First-principles data

Na3Sb in Fm-3m, on the lattice of Na3As by PBEsol (remark: without LO-TO splitting) -> highest zone-center phonon 199 cm-1
InGaAlN3 in P3m1 by LDA -> electron effective mass 0.16 m_e
BiSb₃Te₆, 2D sheet, +1.5% biaxial strain in its plane by PBEsol+D3(BJ) -> ionization potential 5.13 eV
Al₃Ta₃As₈ in P6̄ by PBEsol -> volume 23.7 Å³/atom
D022 tantalum trialuminide in I4/mmm, +2% uniaxial strain along [001] by r2SCAN -> density of states within about 0.2 eV of the Fermi level 0.145 states/eV per atom
RuIr₃O₈ in C2/m, +1.5% shear strain between [001] and [100] by PET-MAD-S 1.6 (machine-learned potential) -> energy relative to the unstrained cell 1.699 meV/atom, shear stress 3.390 GPa
InGaO₃ in R32, -1% biaxial strain in the (0001) plane by PBEsol -> energy relative to the unstrained cell 2.841 meV/atom, mean in-plane stress, positive in tension -3.841 GPa
Cs₅RbBr₆ in P2/m, on the lattice of Cs5RbI6 by WC -> calculated smallest direct gap 3.876 eV
BaPd₂P₂ in P4/mmm by r2SCAN -> formation energy -0.90 eV/atom
AlCu₂InO₄ in P3̄m1, on the lattice of ScCu2InO4 by HSE06 -> calculated band gap 1.75 eV
Ti₂SiPb in P6̄m2 by PET-OMat-S (machine-learned potential) -> volume 20.0 Å³/atom
Tl₂MnCrF₇ in Imma by r2SCAN -> magnetic moment 0.73 μB/atom
ordered Zr₀.₂₅Hf₀.₇₅Si in Pm, +1.2% biaxial strain in the (001) plane by PET-OMat-S (machine-learned potential) -> volume 17.5 Å³/atom
Lu₂ScAlO₆ in I4/m by r2SCAN -> electron effective mass 0.89 m_e
chalcopyrite magnesium silicon nitride, -3.6% biaxial strain in the (001) plane, other dimensions held by r²SCAN+D4 -> energy relative to the unstrained cell 40.80 meV/atom, mean in-plane stress, positive in tension -18.37 GPa
β-lithium aluminum hydride, -1% uniaxial strain along [001] by HSE06@PBE -> calculated band gap 4.85 eV